Computed values

In2AlBN4 in Pm was studied in r2SCAN, where its average volume per atom equals 11.5 Å³/atom.